{"formula": "MoIr3", "sg": "P63/mmc", "case": "Cr substituting for Mo, 1 in 6", "xc": "HISS", "density of electronic states g(E) within roughly 0.4 eV on either side of the Fermi level [states/eV per atom]": 0.455}
{"formula": "AlSeO4F", "sg": "P-1", "case": "neutral Al-on-Se antisite defect (AlSe), relative to the pure elements, supercell of 28 atoms", "xc": "PBEsol", "defect formation energy [eV]": 0.10}
{"formula": "Sr2Cu", "sg": "Pnma", "xc": "MACE-MPA-0 (machine-learned potential)", "lowest zone-center optical phonon frequency (negative if imaginary) [1/cm]": 24.48}
{"formula": "Co8Cu", "sg": "I4/mmm", "case": "neutral Co vacancy (next to 11 Co and 1 Cu), 27-atom cell", "xc": "WC", "density of electronic states g(E) within roughly 0.4 eV on either side of the Fermi level [states/eV per atom]": 1.099, "spin polarization around the Fermi energy [%]": -66.27, "net spin magnetic moment per cell [μB]": 37.69, "largest local magnetic moment (spin contribution) [μB]": 1.702}
{"formula": "Mg2Cu3Si", "sg": "P63/mmc", "xc": "LAK", "density of electronic states g(E) within roughly 0.4 eV on either side of the Fermi level [states/eV per atom]": 0.217}
{"formula": "GdZnPO", "sg": "R-3m", "case": "(11-20)-oriented surface, 9.7 Å thick", "xc": "r2SCAN", "E_vac − E_CBM [eV]": 2.73}
{"formula": "VNbO4", "sg": "I41/a", "case": "(001)-oriented surface, 5.1 Å thick", "xc": "PBEsol", "net magnetization [μB per atom]": 0.33}
{"formula": "K3CdH5", "sg": "I4/mcm", "xc": "PBEsol", "density [g/cm3]": 2.383, "mean nearest-neighbour distance [angstrom]": 2.227, "unit-cell edge length a [angstrom]": 7.520, "length of lattice vector c [angstrom]": 11.57, "average distance d_avg from Cd to the 4 nearest atoms [angstrom]": 1.814}